Computed values

Q: What does CCSD(T)//ωB97X-D3(BJ) give for the reaction SiHFClBr(g) + e⁻ → SiFClBr(g) + H⁻(g) (remark: not checked against measurements)?
A: The thermochemical threshold Eth(0 K) is 3.27 eV.

Q: What does ωB97M-V//ωB97X-D3(BJ) give for the gas-phase reaction Hf(CH3)2Cp2 + Si(OH)(OSiH3)3 → Hf(CH3)Cp2(OH) + Si(CH3)(OSiH3)3 (second reactant: a molecular model of a lone silanol; surface modeled: silica) (remark: not checked against measurements)?
A: The ΔrH(298 K) is -51.9 kJ mol⁻¹, the reaction free energy ΔG at 100 °C and 1 bar is -45.5 kJ mol⁻¹, the reaction free energy ΔG at 200 °C and 1 bar is -44.3 kJ mol⁻¹, the reaction free energy ΔG at 300 °C and 1 bar is -43.2 kJ mol⁻¹ and the reaction free energy ΔG at 400 °C and 1 bar is -42.2 kJ mol⁻¹.

Q: What does scalar-relativistic MP2 give for an isolated pair of neutral Si and Pd atoms (lowest electronic state found, head-on collision, by centre-of-mass energy) (remark: not checked against measurements)?
A: The internuclear separation at closest approach for E = 3000 eV is 0.3612 Å.

Q: What does r²SCAN+rVV10 give for a free-standing (110) film of 8 cation layers cut from monoclinic (P21/c) Hf0.5Zr0.5O2 (Hf and Zr in alternate planes, with 5 H2O taken up on each face per 38 Å² cell) (remark: this method missed its lab check)?
A: The E_surf (mean of both faces, relative to the crystal and free H2O at 0 K) is -0.91 J m-2 and the ΔE_ads per H2O vs. the bare slab (exothermic if negative) is -1.293 eV.

Q: What does ωB97M-V//ωB97X-D3(BJ) give for the gas-phase dissociative electron attachment e⁻ + PbS2 → PbS + S⁻ (remark: not checked against measurements)?
A: The thermochemical threshold Eth(0 K) is -0.31 eV.

Task: estimate the DD-r²SCAN result for substitutional antimony adjacent to a nitrogen interstitial in Si (spin-polarized, total moment 0 μB at charge state +2 and 1 μB at charge state +1) (remark: other motions may carry the capture; such barriers missed their lab check, and real ones can be far lower).
Answer: non-radiative electron-capture barrier by Marcus theory, starting from charge state +2 1.56 eV

Task: estimate the HSE06 (relaxed in HSE06) result for a +2 charged peroxide defect (self-trapped holes) in amorphous indium gallium zinc oxide (In:Ga:Zn = 2:3:1) (mean value for sites at the upper edge of the valence band) (remark: a learned potential made the glass; not checked against measurements, and a related check on crystals missed).
Answer: effective correlation energy U -0.68 eV

Task: estimate the binary-encounter-Bethe (BEB) theory on Hartree-Fock orbitals with an ωB97M-V threshold result for gaseous SiHF (name: fluorosilylene) (remark: not checked against measurements).
Answer: total electron-impact ionization cross section at 70 eV 4.53 Å², total electron-impact ionization cross section at 100 eV 4.39 Å², total electron-impact ionization cross section at 200 eV 3.51 Å², total electron-impact ionization cross section at 500 eV 2.10 Å² and total electron-impact ionization cross section at 1000 eV 1.28 Å²

Task: estimate the r²SCAN+rVV10 result for wurtzite GaN co-doped with Mg (25% of cation sites) and Ta (12.5% of cation sites) (σ = 0, Ga30Mg12Ta6N48 SQS (one configuration), homogeneous P reversal, wurtzite → h-BN-like → inverted wurtzite).
Answer: saddle-point volume per cation site 22.79 Å^3, transition-state c/a ratio 1.312 and computed energy gap (at the transition state) 1.63 eV

Task: estimate the r²SCAN+rVV10 result for Sc-doped wurtzite GaN with Sc on 41.7% of cation sites (zero stress, single Ga28Sc20N48 SQS, monodomain state) (remark: not checked against measurements).
Answer: C11 275 GPa, C12 143 GPa, C13 129 GPa, C33 201 GPa and C44 76 GPa

Q: What does DD-PBE0 on HSE06 geometries give for La on Zr's site in monoclinic ZrO2 in P21/c (charge +1, spin 1, about C1 symmetry, nucleus: Zr with 7 O at 2.03 to 2.33 Å, 3.96 Å from the atom with the most spin) (remark: a lower, rearranged state exists; the isotropic part is numerically unsure by about 3 MHz; the isotropic part lacks core polarization)?
A: The isotropic component of the ⁹¹Zr hyperfine tensor is -4.01 MHz.

Task: estimate the ωB97M-V/SMD//B3LYP-D4 with no outer waters result for the aqueous equilibrium [Mn(NH3)2(H2O)4]²⁺ + NH3 ⇌ [Mn(NH3)3(H2O)3]²⁺ + H2O (remark: this method missed its lab check; the method's mean absolute error on like measurements is 8.1 log units).
Answer: log10 of the stability constant at 25 °C 2.2 and standard free energy of reaction (ΔG°_r, 25 °C) -12.7 kJ mol⁻¹

Task: estimate the DFT (r2SCAN) result for purple plague (AuAl2) in Fm-3m (r²SCAN geometry).
Answer: ρλ at constant λ 10.2 ×10⁻¹⁶ Ω m²

Q: What does PBE0-D3(BJ)//ωB97X-D3(BJ) give for the dipolar dissociation (DD) channel e⁻ + MoF2Cl → F⁻ + [MoFCl]⁺ + e⁻ (gas phase) (remark: not checked against measurements)?
A: The thermochemical threshold Eth(0 K) is 10.75 eV.

Task: estimate the DFT (LDA) result for TiO2:Y,P (rutile, 1 Y_Ti + 1 P_Ti in 8 f.u.) (lowest in energy of the arrangements tried, relaxed to σij = 0, P1 space group, indexed on the ideal rutile cell with a ≤ b) (remark: the same calculation in PBEsol on the r2SCAN+rVV10 structure missed its lab check).
Answer: high-frequency dielectric constant along a 5.61, ε^∞_bb 5.86 and cc component of the high-frequency dielectric tensor ε∞ 6.49

Task: estimate the r²SCAN+rVV10 result for a surface Mo atom (bonded to 10 Mo, and to 2 Si of the adsorbate; 0.2 Å above the adsorbate-free surface's top heavy atom) beside the adsorbed product of the step Si2H6 → SiH3* + SiH3* on bare Mo(110) surface (surface concentration Γ = 0.89 nm⁻²) (remark: the product may have lower forms).
Answer: smallest bonded Mo–Mo distance 2.74 Å, largest bond length d(Mo–Mo) 3.20 Å and Mo–Si bond length to the adsorbate 2.51 Å

Task: estimate the RPBE on r²SCAN geometries result for a germanium-for-silicon substitution in TaSi2 in P6_222 (rich limits from the elemental reference phases or the onset of spontaneous vacancy formation, neglecting secondary compound phases) (remark: not checked against measurements).
Answer: solution energy of Ge under Ta-rich conditions, relative to bulk Ge -0.14 eV and solution energy of Ge under Si-rich conditions, relative to bulk Ge 0.53 eV

Q: What does PBE0-D3(BJ)//ωB97X-D3(BJ) give for the gas-phase dissociative electron attachment e⁻ + 1-C4H8 → C2H5 + C2H3⁻ (parent molecule: 1-butene) (remark: not checked against measurements)?
A: The thermochemical threshold Eth(0 K) is 3.60 eV.

Task: estimate the r²SCAN+rVV10 result for tetrakis(dimethylamido)titanium adsorbed on pristine Ru(0001) (1.01 nm² supercell) (remark: crowded by its periodic images).
Answer: molecular ΔE_ads (negative for binding) -3.74 eV

Task: estimate the HSE06 on r²SCAN geometries result for a Zn atom (bonded to 4 O; 3.08 Å from the defect) at an O vacancy holding two H (charge 0; as two H on metals; the missing O was bonded to 3 In; nearest metals In at 2.0 Å, In at 2.2 Å, In at 2.3 Å, Ga at 3.0 Å and Zn at 3.1 Å) in amorphous mixed oxide of indium, gallium and zinc in the atomic proportions 4:2:3 (remark: such values missed their lab check; a learned potential made the glass).
Answer: ⁶⁷Zn C_Q 24.8 MHz

Q: What does r²SCAN with half a core hole give for an O atom (neighbours In at 2.02 Å (which has 5 O), In at 2.15 Å (6 O), In at 2.17 Å (5 O)) in amorphous In2O3 (quenched structure 2, no defects, broadening of 1 eV, energy axis shifted so the ZnO peak matches experiment) (remark: not checked against measurements; a learned potential made the glass)?
A: The O K-edge XAS peak cross-section (1st of 3 peaks) is 1.20 Mb, the O K-edge XANES peak height (absolute cross section, 2nd of 3 peaks) is 0.68 Mb and the O K-edge XANES intensity at the top of peak 3 of 3 (as a cross section) is 0.64 Mb.

Task: estimate the PBE0-D3(BJ)/SMD//B3LYP-D4 result for the silicon nitride wet-etch step in which two HF molecules cleave the Si-N bond of the model cluster Si(NH2)3-NH2 in water (extra explicit H2O: 3, etchant: 1 mol/L, preassociated, mechanism: associative, path: alternative to lowest found) (remark: this method missed its lab check; ωB97M-V's Si-N barriers are far below those from measured etch rates).
Answer: activation free energy at 25 °C (largest rise from the reactants or any earlier minimum) 42.2 kJ mol⁻¹

Q: What does r²SCAN molecular dynamics give for the recoil ejection of HfF from the surface of amorphous HfO2 with 6.7 OH per nm², then modified (OH replaced by F: 0.8 per nm²) (single trajectory, recoil energy 15.4 eV, whole HfF group kicked along the outward surface normal, 6 Hf–O bonds to the surface, group's Hf atom 1.67 Å below the topmost atom, 1.19 nm² cell, 0 K) (remark: may be off, as the trajectory didn't conserve energy well; the fragment may still share charge with the slab where its flight was stopped; a learned potential made the glass)?
A: The spin magnetic moment within the atom-centered spheres of the HfF at 137.63 fs into the trajectory is 0.00 Bohr magnetons, the spin magnetic moment within the atom-centered spheres of the HfF at 170.62 fs into the trajectory is 0.00 Bohr magnetons, the spin magnetic moment within the atom-centered spheres of the HfF at 200.13 fs into the trajectory is 0.00 Bohr magnetons, the spin magnetic moment within the atom-centered spheres of the HfF at 228.26 fs into the trajectory is 0.00 Bohr magnetons and the spin magnetic moment within the atom-centered spheres of the HfF at 258.12 fs into the trajectory is 0.00 Bohr magnetons.

Task: estimate the PBEsol ΔSCF on HSE06 geometries result for a Si atom (bonded to 3 Si at 2.43 to 2.50 Å; 2.5 Å from the defect's centre; 2.0 Å into the Si from the interface) at a Si vacancy with added 2 H (charge -1; spin moment 1 μB; 4.3 Å into the Si from the interface) in a stack of Si3N4/Si(001) interface (remark: atoms' shifts narrowly missed their lab check; one small model of the interface; the mean of any spin-split line; the frozen core made Si's shifts 12% too large in test molecules).
Answer: defect-induced shift in the Si 2p binding energy of the same atom -0.98 eV

Task: estimate the ωB97X-D3(BJ) result for gaseous Ru(CO)3(NCMe)⁻ (doublet, anion of: (acetonitrile)tricarbonylruthenium).
Answer: charge on the Ru atom from Hirshfeld population analysis (HPA) 0.04 e, algebraically smallest Hirshfeld charge of an individual carbon monoxide ligand -0.35 e, highest sum of the C and O Hirshfeld charges within one carbonyl ligand -0.33 e, Hirshfeld charge on the acetonitrile ligand -0.01 e, Hirshfeld spin on Ru 0.41 and min. Hirshfeld spin on one CO ligand 0.10

Q: What does r²SCAN-D4//ωB97X-D3(BJ) give for the gas-phase ion-pair formation e⁻ + GaMe2(NiPr2) → GaMe2⁻ + NiPr2⁺ (rearranged) + e⁻ (remark: not checked against measurements)?
A: The thermochemical threshold Eth(0 K) is 7.46 eV.

Task: estimate the hybrid DFT (HSE06) result for a scandium-for-silicon substitution in α-quartz SiO2 (charge 0, spin 1/2, about C1 symmetry, nucleus: Si with 4 O at 1.60 to 1.63 Å, 3.47 Å from the atom with the most spin) (remark: HSE06, which gave the structure, may spread the hole too far).
Answer: integrated spin magnetization in the atom's Voronoi volume 0.000 electrons and integrated p spin density inside the atomic PAW sphere -0.001 electrons

Q: What does LAK on r²SCAN geometries give for a Ga atom (bonded to 4 O at 1.81 to 1.86 Å) in amorphous mixed oxide of indium, gallium and zinc in the atomic proportions 1:4:1 (melt-quench model no. 1, without defects) (remark: such values missed their lab check; a learned potential made the glass)?
A: The C_Q(⁷¹Ga) is 18.3 MHz.

Q: What does DFT (r2SCAN) give for a sodium-for-zinc substitution adjacent to a hydrogen interstitial in ZnO (charge 0, Cs symmetry, local vibrational mode: the highest of 4, mainly a stretch of O-H)?
A: The fraction of the mode's kinetic energy localized on the defect's H atom is 0.94, the fractional contribution to the kinetic energy of the mode from one oxygen atom located 0.97 Å from the defect hydrogen is 0.06 and the tilt of the defect H atom's oscillation direction away from the c-axis is 73 degrees.

Q: What does r²SCAN with half a core hole give for an O atom (of a hydroxyl; neighbours Zn at 1.97 Å (which has 4 O), In at 2.11 Å (6 O); H at 0.984 Å; 0.98 Å from the defect) at interstitial H (charge +1; as a hydroxyl; nearest metals Zn at 2.5 Å, In at 2.7 Å, Zn at 2.8 Å, Ga at 3.0 Å and Zn at 3.0 Å) in amorphous mixed oxide of indium, gallium and zinc in the atomic proportions 1:3:2 (1 eV smearing, energy calibration from the experimental ZnO peak position) (remark: such values missed their lab check; a learned potential made the glass)?
A: The leading-edge position of the O K-edge XAS at σ_abs = 0.25 Mb is 533.61 eV, the O K-edge XAS centroid (528–548 eV) is 539.94 eV, the E_peak (O K-edge XAS, peak 1 of 2) is 534.8 eV and the energy position of oxygen K-edge XANES peak 2 of 2 is 540.4 eV.

Task: estimate the hybrid DFT (HSE06) result for interstitial H near the interface of SiO2 on the polar faces of GaN (2.4 Å into the amorphous SiO2 from interface 2, the N face, (000-1), of GaN against SiO2, bonded to 1 O at charge +1, bonded to 1 Ga at charge -1, Fermi level at the VBM of GaN, against H2 molecules) (remark: one site in one model; not checked against measurements).
Answer: formation energy of the +1 charge state -2.71 eV

Task: estimate the hybrid DFT (HSE06) result for Ca/W co-doped tetragonal Hf0.5Zr0.5O2 (P42/nmc) with 6.25% Ca and 6.25% W on the cation sites (unstressed, disorder represented by a single Hf14Zr14Ca2W2O64 quasirandom cell) (remark: the same calculation in r2SCAN+rVV10 missed its lab check; the tetragonal cell is distorted, and is tetragonal only on average).
Answer: mean static dielectric constant at fixed strain 44.1, lowest principal static dielectric constant at constant strain 21.2, intermediate principal clamped static permittivity ε^S 50.0 and largest principal static εr at constant strain 61.0